{"compound": "polar Pca2₁ phase of Hf0.5Zr0.5O2 with 3.12 cat.% Ca and compensating vacancies on 1.56% of O sites", "system": "(001) film at +1% biaxial strain, one quasi-random Zr16Hf15CaO63 cell, uniform polarization reversal with the polar and spacer layers swapping roles", "method": "DFT-PBEsol", "remark": "not checked against measurements", "switching barrier E_b [meV per formula unit]": 26.4, "E_reversed − E_initial (dopants fixed in place) [meV per formula unit]": 13.9, "½ΔP on switching, c-axis component [μC/cm²]": 46.9}
{"compound": "borophosphosilicate glass (Si28B6P4O75, B:P:Si = 3:2:14)", "system": "reaction Si-O + H2O → Si-OH + H-O of one molecule with one Si-O bond, at one 1.66 Å bond picked for a low transition state, with the attacked Si bonded to 4 O, and the leaving O to 1 P and 1 Si at an angle of 123° to the bond, before the molecule comes", "method": "r²SCAN+rVV10", "remark": "the glass is a bond-switching model", "Bader charge on Si at the site of attack [e]": 3.26, "AIM charge on the departing oxygen atom [e]": -1.59}